Relaxed structures from a DFT study of C on Al's site at the threading mixed (a+c) dislocation in AlN (P63mc)

They can include metastable forms and reference structures, such as a clean host or a free molecule. Learned potentials proposed many of the starting structures, and made any amorphous part.

The defect in the dipole's cell (Al335CN336, charge -1), relaxed in r2SCAN:
672
Lattice="18.421 -18.8895 1.8583 18.7425 18.8895 -2.6399 0 0 9.9566" pbc="T T T"
N 16.709 11.738 -1.476
N 22.894 11.655 -1.545
Al 27.529 7.196 -1.392
N 19.831 11.697 -1.428
N 15.304 14.49 -1.378
Al 25.951 9.841 -1.261
N 18.461 14.418 -1.257
N 21.551 14.376 -1.286
Al 24.451 7.206 -1.061
Al 13.5 9.946 -1.146
Al 26.104 4.577 -1.026
Al 15.115 7.206 -0.994
Al 22.881 9.871 -0.994
Al 24.463 12.516 -1.019
N 17.299 17.149 -0.981
N 20.382 17.096 -0.987
Al 18.265 7.215 -0.878
Al 21.376 7.202 -0.9
Al 16.657 9.921 -0.941
Al 19.789 9.896 -0.889
Al 15.141 12.654 -0.94
Al 16.841 4.516 -0.79
Al 19.969 4.518 -0.758
Al 23.056 4.518 -0.827
Al 18.298 12.602 -0.8
Al 21.404 12.57 -0.825
Al 34.467 1.018 -0.669
Al 24.858 1.847 -0.653
Al 27.892 2.015 -0.733
Al 31.365 1.36 -0.585
Al 18.688 1.819 -0.568
Al 21.778 1.819 -0.587
Al 16.944 15.335 -0.616
Al 20.058 15.285 -0.586
Al 29.602 -0.491 -0.532
N 31.853 4.799 -0.478
Al 23.6 -0.879 -0.366
Al 26.678 -0.801 -0.374
Al 18.89 18.013 -0.293
Al 33.286 3.773 -0.16
Al 25.467 -3.56 -0.095
Al 9.439 0.452 -0.071
N 30.383 -4.292 -0.014
N 7.094 4.416 -0.018
Al 28.656 -3.443 0.127
Al 6.546 0.777 0.05
Al 3.486 0.869 0.051
Al 27.197 -6.237 0.196
Al 13.181 -3.685 0.236
N 8.837 7.102 0.306
Al 5.423 3.539 0.38
N 10.375 4.271 0.484
N 29.062 4.573 0.53
N 27.455 7.226 0.488
N 10.41 9.92 0.466
Al 30.359 -6.124 0.553
N 8.716 -4.676 0.633
Al 8.617 3.434 0.6
N 25.904 9.874 0.623
Al 11.77 -6.381 0.708
Al 7.194 6.21 0.699
N 11.968 7.117 0.659
N 7.176 -7.287 0.797
N 24.422 7.212 0.828
N 13.523 9.945 0.771
N 32.638 -1.62 0.893
N 26.033 4.571 0.856
Al 29.045 6.404 0.936
N 15.129 7.193 0.919
N 22.854 9.888 0.899
N 24.414 12.556 0.869
Al 10.268 -9.035 0.984
Al 10.271 -3.891 0.998
N 13.681 4.412 0.97
Al 10.363 6.127 1.047
N 18.273 7.208 1.026
N 21.37 7.201 0.996
Al 27.48 8.993 1.047
N 16.667 9.922 0.967
N 19.782 9.904 1.01
N 15.159 12.665 0.97
Al 32.235 -3.42 1.084
N 27.872 1.936 1.14
C 29.971 3.642 1.086
N 16.859 4.495 1.118
N 19.978 4.506 1.143
N 23.044 4.509 1.068
N 18.287 12.618 1.103
N 21.373 12.595 1.072
Al 8.747 -6.425 1.206
N 5.817 -4.581 1.165
N 34.539 1.026 1.229
Al 11.94 8.977 1.202
N 29.552 -0.523 1.333
N 31.54 1.234 1.296
N 12.504 1.611 1.334
N 15.611 1.763 1.321
N 18.707 1.801 1.335
N 21.792 1.802 1.315
N 24.864 1.825 1.251
Al 25.992 6.35 1.34
N 20.013 15.317 1.315
N 16.907 15.353 1.29
Al 27.53 3.699 1.442
Al 13.558 6.26 1.424
Al 24.413 8.986 1.384
Al 13.519 11.788 1.364
N 7.792 -1.973 1.497
N 20.531 -0.908 1.544
N 23.611 -0.902 1.534
N 26.665 -0.849 1.521
Al 12.164 3.44 1.546
Al 15.078 9.025 1.464
Al 22.91 11.652 1.544
N 4.72 -1.839 1.599
N 11.323 -1.328 1.636
N 14.358 -0.994 1.639
N 17.446 -0.918 1.576
Al 34.247 -0.796 1.577
Al 16.718 6.316 1.604
Al 19.844 6.312 1.645
Al 22.934 6.307 1.56
Al 18.224 9.014 1.587
Al 21.335 8.991 1.562
Al 16.692 11.727 1.594
N 18.848 18.05 1.606
N 22.318 -14.387 1.7
N 19.196 -14.339 1.705
Al 7.379 -3.755 1.727
N 22.352 -3.62 1.745
Al 15.326 3.583 1.725
Al 24.606 3.632 1.668
N 33.357 3.784 1.711
Al 19.827 11.688 1.65
Al 15.259 14.455 1.685
N 16.132 -14.27 1.845
N 19.251 -3.614 1.761
N 25.484 -3.597 1.814
Al 31.308 -0.546 1.768
N 9.413 0.483 1.792
Al 29.67 1.507 1.767
Al 18.456 3.614 1.786
Al 21.553 3.611 1.768
Al 18.435 14.394 1.816
Al 21.535 14.356 1.797
Al 18.826 -17.973 1.924
N 20.928 -11.686 1.86
N 24.079 -11.734 1.928
N 17.827 -11.642 1.945
N 19.43 -8.99 1.949
N 22.551 -9.019 1.934
N 20.944 -6.317 1.879
N 24.071 -6.321 1.924
N 16.18 -3.632 1.867
N 6.558 0.815 1.94
N 3.512 0.895 1.95
Al 26.47 0.973 1.908
N 17.847 -6.305 1.958
Al 4.386 -3.648 1.976
N 28.676 -3.464 2.028
Al 14.131 0.834 2.015
Al 17.203 0.898 1.999
Al 20.289 0.905 1.988
Al 23.377 0.915 1.956
Al 33.072 1.983 1.979
N 16.343 -8.969 2.113
N 25.698 -9.023 2.062
N 27.224 -6.255 2.107
N 13.156 -3.755 2.103
Al 17.27 17.122 2.087
Al 20.351 17.073 2.088
Al 20.717 -15.295 2.196
N 14.756 -11.576 2.198
N 14.781 -6.336 2.18
Al 19.026 -1.803 2.217
Al 22.112 -1.801 2.197
Al 25.204 -1.768 2.212
Al 28.312 -1.604 2.203
Al 11.172 0.522 2.18
Al 17.63 -15.253 2.263
Al 15.954 -1.824 2.287
Al 9.488 -1.495 2.334
Al 6.338 -1.021 2.275
Al 3.231 -0.925 2.324
N 5.449 3.573 2.288
Al 19.36 -12.582 2.428
Al 22.468 -12.616 2.415
N 13.262 -8.96 2.434
Al 20.823 -4.507 2.384
Al 23.945 -4.497 2.412
Al 12.903 -1.967 2.397
N 30.285 3.837 2.375
Al 20.981 -9.903 2.503
Al 19.408 -7.2 2.521
Al 22.512 -7.211 2.498
N 30.409 -6.136 2.475
Al 17.747 -4.505 2.455
N 8.631 3.436 2.49
Al 16.289 -12.536 2.588
Al 17.894 -9.881 2.599
Al 24.107 -9.927 2.556
Al 25.655 -7.189 2.608
N 11.714 -6.337 2.587
Al 27.129 -4.401 2.561
Al 8.188 1.592 2.647
Al 5.106 1.742 2.648
Al 2.024 1.802 2.642
Al 31.918 4.598 2.63
N 7.224 6.227 2.609
N 11.701 -11.574 2.665
Al 16.348 -7.201 2.684
Al 14.723 -4.55 2.653
Al 27.249 -9.942 2.755
N 10.145 -3.657 2.767
N 28.939 6.432 2.796
Al 14.836 -9.849 2.854
N 10.202 -8.989 2.863
Al 28.804 -7.113 2.87
N 27.418 8.996 2.935
Al 13.271 -12.497 2.972
Al 13.298 -7.204 3.004
N 32.171 -3.451 2.965
Al 7.095 4.377 3.044
N 10.42 6.127 2.969
N 8.688 -6.36 3.084
Al 11.705 -4.551 3.103
Al 30.43 -4.291 3.07
N 11.975 8.963 3.119
N 25.936 6.322 3.232
Al 11.79 -9.846 3.261
N 27.51 3.693 3.284
N 13.586 6.244 3.335
N 24.372 8.972 3.275
N 13.545 11.793 3.281
N 12.145 3.45 3.438
Al 8.807 7.092 3.366
N 15.096 9.02 3.375
N 22.891 11.659 3.434
Al 10.263 -7.247 3.454
N 34.214 -0.768 3.475
Al 29.018 4.721 3.475
N 16.714 6.301 3.51
N 19.82 6.295 3.546
N 22.892 6.283 3.455
N 18.222 9.012 3.491
N 21.314 8.984 3.458
Al 10.382 9.918 3.527
N 16.707 11.743 3.503
N 7.281 -3.666 3.594
N 31.267 -0.573 3.641
N 15.305 3.563 3.632
N 24.556 3.599 3.563
Al 10.422 4.3 3.57
Al 27.483 7.267 3.614
N 19.829 11.699 3.55
N 15.297 14.505 3.603
N 29.579 1.401 3.743
N 18.423 3.589 3.69
N 21.508 3.581 3.668
Al 11.95 7.13 3.72
Al 25.937 9.863 3.721
N 18.46 14.421 3.722
N 21.549 14.378 3.693
N 18.863 -17.949 3.825
Al 8.834 -4.625 3.751
N 26.444 0.959 3.807
Al 13.5 9.949 3.832
Al 7.222 -7.264 3.892
N 4.321 -3.603 3.868
N 14.105 0.8 3.911
N 17.168 0.865 3.899
N 20.247 0.873 3.889
N 23.335 0.881 3.857
N 33.045 2.041 3.86
Al 24.436 7.213 3.918
Al 32.628 -1.658 3.978
Al 13.659 4.455 4.031
Al 26.066 4.587 3.987
Al 15.114 7.207 3.984
Al 16.656 9.924 4.038
Al 22.875 9.875 3.986
Al 24.458 12.524 3.961
Al 15.138 12.662 4.039
N 20.38 17.099 3.991
N 17.296 17.157 3.993
N 20.743 -15.268 4.099
N 18.985 -1.835 4.116
N 22.073 -1.832 4.098
N 25.17 -1.799 4.114
N 28.259 -1.667 4.1
N 11.155 0.554 4.056
Al 18.263 7.216 4.1
Al 21.371 7.204 4.079
Al 19.787 9.898 4.089
N 17.66 -15.225 4.16
N 15.912 -1.861 4.184
N 9.428 -1.382 4.237
N 6.281 -0.966 4.178
N 3.181 -0.881 4.225
Al 31.429 1.221 4.249
Al 27.924 2.048 4.215
Al 16.84 4.517 4.188
Al 19.964 4.519 4.222
Al 23.04 4.522 4.158
Al 18.296 12.605 4.179
Al 21.402 12.573 4.154
N 19.368 -12.559 4.325
N 22.484 -12.592 4.318
Al 5.83 -4.6 4.262
N 17.705 -4.532 4.349
N 20.794 -4.528 4.284
N 23.929 -4.517 4.319
N 12.883 -2.021 4.277
Al 34.488 0.982 4.313
Al 24.861 1.851 4.327
N 20.979 -9.892 4.404
N 19.385 -7.206 4.418
N 22.504 -7.216 4.402
Al 12.505 1.676 4.404
Al 15.595 1.793 4.396
Al 18.688 1.819 4.411
Al 21.778 1.819 4.392
Al 16.944 15.342 4.364
Al 20.057 15.287 4.392
Al 17.375 -17.039 4.544
N 16.289 -12.508 4.479
N 17.878 -9.869 4.492
N 24.119 -9.921 4.464
N 25.664 -7.202 4.522
N 14.662 -4.582 4.537
N 27.123 -4.436 4.478
Al 29.569 -0.448 4.459
N 8.139 1.655 4.539
N 1.983 1.844 4.542
N 5.067 1.789 4.548
N 31.821 4.639 4.531
N 16.305 -7.212 4.574
Al 7.737 -2.044 4.596
Al 20.514 -0.89 4.622
Al 23.598 -0.878 4.613
Al 26.669 -0.797 4.607
N 27.277 -9.953 4.672
N 14.798 -9.854 4.741
Al 4.687 -1.869 4.676
Al 11.291 -1.213 4.731
Al 14.344 -0.953 4.715
Al 17.431 -0.895 4.654
Al 18.889 18.014 4.688
Al 19.231 -14.372 4.784
Al 22.337 -14.416 4.773
N 28.834 -7.135 4.789
Al 19.239 -3.597 4.839
Al 22.335 -3.599 4.819
Al 33.386 3.701 4.788
Al 16.186 -14.312 4.917
N 13.227 -12.488 4.861
Al 20.939 -11.699 4.937
N 13.242 -7.226 4.888
Al 25.466 -3.559 4.885
Al 9.439 0.452 4.907
Al 17.856 -11.664 5.027
Al 24.072 -11.745 4.996
Al 19.439 -8.992 5.03
Al 22.545 -9.016 5.008
Al 17.853 -6.297 5.042
Al 20.937 -6.305 4.956
Al 24.055 -6.302 4.996
N 11.621 -4.629 4.972
N 30.381 -4.287 4.96
Al 16.18 -3.608 4.952
Al 6.546 0.777 5.028
Al 3.487 0.867 5.029
N 7.094 4.416 4.96
N 11.742 -9.856 5.14
Al 25.678 -9.021 5.129
Al 28.658 -3.438 5.099
Al 16.368 -8.981 5.202
Al 27.198 -6.234 5.174
Al 13.182 -3.682 5.214
Al 14.807 -11.636 5.288
N 10.204 -7.272 5.333
Al 14.804 -6.32 5.275
N 28.99 4.659 5.31
N 8.838 7.103 5.284
Al 5.424 3.538 5.359
N 10.41 9.921 5.444
Al 13.316 -8.979 5.531
Al 30.358 -6.118 5.531
N 10.376 4.272 5.462
N 27.46 7.248 5.494
N 8.715 -4.666 5.613
Al 8.617 3.434 5.579
Al 30.55 3.812 5.618
N 11.968 7.118 5.638
N 25.906 9.878 5.606
Al 11.77 -6.372 5.686
Al 7.194 6.21 5.678
N 13.524 9.946 5.749
Al 11.791 -11.603 5.756
N 7.169 -7.272 5.775
N 24.424 7.209 5.803
N 24.414 12.558 5.849
N 32.641 -1.588 5.883
N 13.682 4.412 5.949
N 26.086 4.556 5.867
Al 29.047 6.389 5.912
N 15.13 7.193 5.897
N 16.667 9.924 5.945
N 22.855 9.887 5.877
N 15.158 12.671 5.948
Al 10.258 -9.016 5.959
Al 10.271 -3.88 5.98
N 23.058 4.508 6.05
Al 10.364 6.127 6.025
N 18.274 7.208 6.004
N 21.373 7.2 5.975
Al 27.484 9.006 6.041
N 19.782 9.904 5.989
N 5.815 -4.575 6.144
Al 32.235 -3.399 6.081
N 31.447 1.367 6.146
N 27.959 1.981 6.108
N 16.86 4.495 6.097
N 19.983 4.505 6.122
N 18.286 12.621 6.081
N 21.373 12.595 6.05
Al 8.743 -6.415 6.184
N 34.497 1.035 6.219
N 24.882 1.824 6.222
Al 11.94 8.977 6.18
N 29.551 -0.506 6.328
N 12.504 1.611 6.312
N 15.611 1.763 6.3
N 18.709 1.801 6.313
N 21.8 1.802 6.292
Al 25.997 6.347 6.319
Al 13.519 11.789 6.342
N 20.013 15.318 6.293
N 16.907 15.361 6.268
N 17.33 -16.997 6.444
Al 27.69 3.772 6.448
Al 13.559 6.26 6.402
Al 15.078 9.025 6.443
Al 24.415 8.984 6.363
N 7.79 -1.969 6.476
N 20.532 -0.908 6.523
N 23.615 -0.899 6.512
N 26.676 -0.832 6.498
Al 12.165 3.439 6.525
Al 22.939 6.306 6.541
Al 21.336 8.99 6.541
Al 22.91 11.652 6.523
N 4.718 -1.836 6.577
N 11.321 -1.331 6.614
N 14.357 -0.995 6.618
N 17.446 -0.919 6.555
Al 34.255 -0.79 6.574
Al 24.637 3.63 6.642
Al 16.719 6.316 6.583
Al 19.846 6.312 6.624
Al 18.224 9.014 6.565
Al 16.692 11.729 6.572
Al 19.826 11.689 6.629
N 18.852 18.052 6.586
N 22.32 -14.387 6.678
N 19.202 -14.338 6.681
Al 7.377 -3.75 6.706
N 19.251 -3.615 6.739
N 22.353 -3.618 6.723
Al 31.315 -0.489 6.722
Al 15.327 3.583 6.703
Al 21.562 3.61 6.747
N 33.378 3.791 6.657
Al 15.259 14.463 6.665
N 16.143 -14.269 6.803
N 20.93 -11.685 6.838
N 16.18 -3.634 6.845
N 25.487 -3.589 6.792
N 9.414 0.485 6.77
Al 18.459 3.614 6.765
Al 18.434 14.397 6.794
Al 21.535 14.357 6.775
Al 18.832 -17.978 6.905
N 24.08 -11.733 6.906
N 17.83 -11.645 6.921
N 19.43 -8.991 6.927
N 22.551 -9.017 6.912
N 17.846 -6.308 6.937
N 20.944 -6.316 6.857
N 24.072 -6.318 6.902
N 6.556 0.817 6.919
N 3.508 0.896 6.928
Al 23.39 0.919 6.934
Al 26.505 1.006 6.864
Al 29.628 1.452 6.924
N 25.698 -9.022 7.04
Al 4.384 -3.644 6.955
N 28.677 -3.465 6.998
Al 14.132 0.834 6.994
Al 17.205 0.898 6.978
Al 20.293 0.906 6.965
Al 33.017 2.015 6.98
N 16.34 -8.981 7.092
N 27.224 -6.253 7.085
N 13.156 -3.758 7.081
Al 17.272 17.131 7.074
Al 20.352 17.074 7.067
Al 17.645 -15.255 7.237
Al 20.721 -15.295 7.175
N 14.759 -11.615 7.171
N 14.781 -6.34 7.159
Al 19.027 -1.803 7.195
Al 22.115 -1.799 7.175
Al 25.212 -1.755 7.191
Al 28.312 -1.609 7.184
Al 11.173 0.522 7.158
Al 15.953 -1.825 7.266
Al 9.484 -1.487 7.312
Al 6.335 -1.018 7.254
Al 3.23 -0.924 7.303
N 5.449 3.574 7.266
Al 19.365 -12.582 7.407
Al 22.469 -12.616 7.393
N 13.268 -8.972 7.414
Al 17.747 -4.508 7.434
Al 20.824 -4.507 7.362
Al 23.948 -4.493 7.39
Al 12.902 -1.969 7.376
N 30.435 3.605 7.388
Al 20.982 -9.903 7.482
Al 24.107 -9.927 7.534
Al 19.408 -7.201 7.499
Al 22.513 -7.209 7.476
N 30.409 -6.133 7.454
Al 27.131 -4.399 7.539
N 8.631 3.436 7.469
Al 16.306 -12.545 7.575
N 11.718 -11.593 7.624
Al 17.897 -9.884 7.578
Al 25.656 -7.188 7.586
N 11.719 -6.342 7.565
Al 14.723 -4.553 7.632
Al 8.188 1.593 7.626
Al 5.104 1.743 7.626
Al 2.019 1.804 7.621
N 7.224 6.227 7.587
Al 27.249 -9.942 7.733
Al 16.346 -7.208 7.663
Al 31.955 4.612 7.693
Al 14.836 -9.87 7.832
N 10.21 -8.996 7.84
Al 28.804 -7.112 7.848
N 10.147 -3.662 7.751
N 29 6.272 7.805
Al 13.282 -12.516 7.928
N 10.42 6.127 7.948
N 27.44 8.957 7.922
Al 13.3 -7.214 7.983
N 32.166 -3.436 7.952
Al 7.095 4.377 8.023
N 8.691 -6.364 8.063
Al 11.707 -4.557 8.082
Al 30.43 -4.29 8.051
N 11.975 8.961 8.098
Al 11.796 -9.866 8.24
N 25.944 6.312 8.199
N 27.611 3.696 8.328
N 13.587 6.243 8.313
Al 8.807 7.091 8.345
N 24.377 8.964 8.251
N 13.546 11.789 8.259
Al 10.268 -7.253 8.43
N 12.145 3.45 8.417
N 22.9 6.282 8.436
N 15.097 9.019 8.354
N 21.318 8.982 8.436
N 34.227 -0.749 8.465
N 24.577 3.592 8.532
Al 10.422 4.3 8.548
N 16.715 6.301 8.489
N 19.823 6.294 8.524
N 18.224 9.01 8.469
Al 10.382 9.917 8.506
N 7.282 -3.667 8.573
N 31.312 -0.478 8.592
N 15.305 3.562 8.61
N 21.516 3.581 8.645
Al 29.295 4.5 8.571
Al 8.835 -4.629 8.728
N 18.426 3.589 8.668
Al 11.95 7.129 8.698
N 18.851 -17.947 8.806
N 4.322 -3.602 8.847
N 23.332 0.881 8.835
N 26.425 0.949 8.766
N 29.511 1.3 8.795
Al 7.222 -7.261 8.873
N 14.105 0.8 8.889
N 17.168 0.865 8.877
N 20.247 0.874 8.866
N 33.005 2.083 8.865
Al 32.625 -1.614 8.955
N 11.155 0.553 9.033
Al 13.659 4.454 9.009
N 20.742 -15.267 9.078
N 17.658 -15.221 9.133
N 18.985 -1.835 9.095
N 22.074 -1.833 9.076
N 25.173 -1.8 9.092
N 28.264 -1.692 9.079
Al 5.83 -4.599 9.241
N 15.912 -1.862 9.162
N 9.427 -1.381 9.214
N 6.281 -0.966 9.157
N 3.182 -0.881 9.204
N 19.369 -12.558 9.304
N 22.485 -12.592 9.297
N 17.705 -4.532 9.327
N 20.794 -4.527 9.262
N 23.929 -4.517 9.297
N 12.883 -2.023 9.256
N 20.98 -9.892 9.382
N 24.119 -9.922 9.442
N 19.385 -7.206 9.396
N 22.504 -7.216 9.38
Al 12.505 1.676 9.382
Al 15.595 1.793 9.374
Al 17.357 -17.032 9.523
N 16.296 -12.51 9.462
N 17.88 -9.869 9.47
N 25.664 -7.204 9.5
N 14.661 -4.586 9.516
N 27.123 -4.442 9.457
N 8.139 1.655 9.517
N 1.982 1.845 9.52
N 5.067 1.789 9.526
N 16.306 -7.213 9.551
Al 7.738 -2.044 9.574
Al 17.43 -0.895 9.632
Al 20.515 -0.89 9.599
N 27.277 -9.954 9.65
N 14.801 -9.859 9.715
Al 4.687 -1.869 9.655
Al 11.291 -1.213 9.709
Al 14.344 -0.954 9.693
Al 19.228 -14.371 9.765
Al 22.336 -14.416 9.752
N 13.242 -12.491 9.784
N 28.834 -7.137 9.767
Al 19.239 -3.597 9.817
Al 22.336 -3.6 9.797
Al 16.186 -14.312 9.916
Al 20.94 -11.699 9.916
N 13.241 -7.238 9.867
Al 20.937 -6.305 9.934
Al 16.179 -3.609 9.93
Al 17.858 -11.662 10.01
Al 24.072 -11.746 9.975
Al 19.439 -8.991 10.009
Al 22.545 -9.016 9.986
Al 17.852 -6.297 10.02
Al 24.055 -6.303 9.974
N 11.623 -4.637 9.95
N 11.742 -9.896 10.121
Al 25.678 -9.021 10.107
Al 16.367 -8.982 10.18
Al 14.803 -11.641 10.269
N 10.208 -7.288 10.311
Al 14.802 -6.325 10.252
Al 13.312 -8.996 10.507
Al 11.81 -11.658 10.743
N 17.325 -16.989 11.417
